Computed values

At the r2SCAN+U level, FeTiO3 in Immm shows a density of 4.87 g/cm³ and an energy relative to competing phases of 118 meV atom⁻¹. Experiment gives FeTiO3 (ilmenite, R-3) a density of 4.7 g/cm³ (from specific gravity).

According to r2SCAN, Ba2ZnB6O12 in P-1, no. 2 has a density of 3.82 g/cm³, an energy relative to competing phases of 9 meV atom⁻¹ and a cohesion energy of 6.37 eV atom⁻¹.

According to PBE, Ti6Pt2B in P-62m has a density of 8.19 g/cm³, an energy relative to competing phases of 181 meV atom⁻¹, a cohesion energy of 6.00 eV atom⁻¹ and a DOS at the Fermi level of 1.36 per eV per atom.

At the r2SCAN level, RuBeGe in Pnma, no. 62 shows a density of 8.10 g/cm³, a cohesion energy of 4.92 eV atom⁻¹ and a DOS at the Fermi level of 0.09 per eV per atom.

According to r2SCAN+rVV10, Cs4BiSbCl12 in R-3m, no. 166 has a density of 3.81 g/cm³, an energy relative to competing phases of 12 meV atom⁻¹ and a cohesion energy of 3.07 eV atom⁻¹.

According to r2SCAN, LuCuAs2 in P4/nmm, no. 129 has a density of 8.99 g/cm³, an energy relative to competing phases of 1 meV atom⁻¹ and a DOS at the Fermi level of 0.18 per eV per atom.

At the r2SCAN+U level, YCrO4 in I41/a shows a density of 4.83 g/cm³ and an energy relative to competing phases of 10 meV atom⁻¹.

At the r2SCAN level, TiCuGe in P63/mmc, no. 194 shows a density of 7.15 g/cm³, an energy relative to competing phases of 69 meV atom⁻¹, a cohesion energy of 4.57 eV atom⁻¹ and a DOS at the Fermi level of 0.38 per eV per atom.

According to r2SCAN, Ac2C2Te in C2/m has a density of 7.66 g/cm³, a cohesion energy of 5.84 eV atom⁻¹ and a DOS at the Fermi level of 0.35 per eV per atom.

At the r2SCAN level, B2O3 in Fdd2, no. 43 shows a density of 2.15 g/cm³, an energy relative to competing phases of 36 meV atom⁻¹ and a cohesion energy of 6.69 eV atom⁻¹. As measured, B2O3 (amorphous) has a density of 1.84 g/cm³ (glass, relative density). As measured, B2O3 (phase not stated) has a cohesive energy of 6.467 eV per atom (heats of formation).

According to r2SCAN, Be11C4N2 in I4/mmm, no. 139 has a density of 2.33 g/cm³ and a cohesion energy of 5.33 eV atom⁻¹.

At the r2SCAN+rVV10 level, AgLaOTe in P4/nmm shows a density of 7.38 g/cm³ and a cohesion energy of 5.32 eV atom⁻¹.

According to PBE, V3PtB4 in Pmmm, no. 47 has a density of 8.53 g/cm³, an energy relative to competing phases of 50 meV atom⁻¹, a cohesion energy of 6.53 eV atom⁻¹ and a DOS at the Fermi level of 0.86 per eV per atom.

According to r2SCAN+rVV10, Ag2PdBr6 in P-31c, no. 163 has a density of 5.70 g/cm³, an energy relative to competing phases of 15 meV atom⁻¹ and a cohesion energy of 2.54 eV atom⁻¹.

At the r2SCAN level, marcasite-type MnSb2 in Pnnm, no. 58 (no spin) shows a density of 8.03 g/cm³, a cohesion energy of 2.52 eV atom⁻¹ and a DOS at the Fermi level of 1.47 per eV per atom.

At the r2SCAN+D4 level, GeSiF8 in Amm2, no. 38 shows a density of 2.81 g/cm³.